Calculations on hcp Hf ((101̄0) biaxial strain, ε = -0.5%) with DFT (PBEsol) (remark: without LO-TO splitting) yield a highest zone-center phonon of 111 cm⁻¹.
With rVV10, we obtain for TlSrFCl₂ in P2₁/m (in the TlCdFCl₂ lattice) (remark: without LO-TO splitting) a highest zone-center phonon of 380 cm⁻¹.
Calculations on Ba₄AsSe₂F in P2/m with r2SCAN meta-GGA (remark: without LO-TO splitting) yield a highest zone-center phonon of 158 cm⁻¹.
Experiment gives unstrained C (diamond, Fd-3m) a highest zone-centre phonon of 1332 cm⁻¹ (single crystal, T2g, Raman). Calculations on rhombohedral graphite (C) (under +3.38% shear between [11̄00] and [112̄0]) with r²SCAN+rVV10 (remark: without LO-TO splitting) yield a highest zone-center phonon of 1615 cm⁻¹.
With DFT (PBEsol), we obtain for Ag2ScF5 in Immm (remark: without LO-TO splitting) a highest zone-center phonon of 514 cm⁻¹.
With BEEF-vdW, we obtain for YLiSTe in R3̄m (remark: without LO-TO splitting) a highest zone-center phonon of 321 cm⁻¹.
With BEEF-vdW, we obtain for AgIn₂ in Fm3̄m (in the CuIn₂ lattice) (remark: without LO-TO splitting) a highest zone-center phonon of 154 cm⁻¹.
Calculations on Cs2Cd2SPo2 in C2/m with HSE06 hybrid DFT (remark: without LO-TO splitting) yield a highest zone-center phonon of 309 cm⁻¹.
Calculations on ScZnNiIn in F4̄3m with optPBE-vdW (remark: without LO-TO splitting) yield a highest zone-center phonon of 220 cm⁻¹.
Calculations on BaMgAl₂Si in Imm2 with PET-MAD-S 1.6 (machine-learned potential) (remark: without LO-TO splitting) yield a highest zone-center phonon of 314 cm⁻¹.
Calculations on ZnHg3Te4 in Amm2 with BEEF-vdW (remark: without LO-TO splitting) yield a highest zone-center phonon of 142 cm⁻¹.
Calculations on GeSn₂Se₂Te in P3m1 with PET-OMAD-S (machine-learned potential) (remark: without LO-TO splitting) yield a highest zone-center phonon of 159 cm⁻¹.
Calculations on InGa₅P₄As₂ in P3m1 with HSE06 hybrid DFT (remark: without LO-TO splitting) yield a highest zone-center phonon of 385 cm⁻¹.
Calculations on Cr₆S in P3̄1m with PET-MAD-S 1.6 (machine-learned potential) (remark: without LO-TO splitting) yield a highest zone-center phonon of 548 cm⁻¹.
With DFT (PBEsol), we obtain for GaPO₄ in I4̄ (remark: without LO-TO splitting) a highest zone-center phonon of 1034 cm⁻¹.
With DFT (PBEsol), we obtain for Hg₂CdSTe₂ in Cm (remark: without LO-TO splitting) a highest zone-center phonon of 260 cm⁻¹.
With HSE06 hybrid DFT, we obtain for ZrWCoSi₂ in I4̄m2 ((110) biaxial strain, ε = +3%) (remark: without LO-TO splitting) a highest zone-center phonon of 457 cm⁻¹.
With PET-OMat-S (machine-learned potential), we obtain for MnCu4In in F-43m (+1% uniaxial strain along [110]) (remark: without LO-TO splitting) a highest zone-center phonon of 317 cm⁻¹.
Calculations on Cu₂ZnGeSe₂Te₂ in Fmm2 with r2SCAN meta-GGA (remark: without LO-TO splitting) yield a highest zone-center phonon of 240 cm⁻¹.
With r2SCAN meta-GGA, we obtain for LiTlInNbTe₄ in I222 (remark: without LO-TO splitting) a highest zone-center phonon of 279 cm⁻¹.
With r2SCAN meta-GGA, we obtain for CdMoN2 in P63mc (on the lattice of ZnMoN2) (remark: without LO-TO splitting) a highest zone-center phonon of 999 cm⁻¹.
With DFT (PBEsol), we obtain for WVSi4 in P4/nmm (remark: without LO-TO splitting) a highest zone-center phonon of 430 cm⁻¹.
Calculations on Nb in Fddd (-0.75% biaxial strain in the (010) plane) with HSE06 hybrid DFT (remark: without LO-TO splitting) yield a highest zone-center phonon of 229 cm⁻¹.
With r2SCAN meta-GGA, we obtain for Sn₅Se₄Te in Immm (remark: without LO-TO splitting) a highest zone-center phonon of 147 cm⁻¹.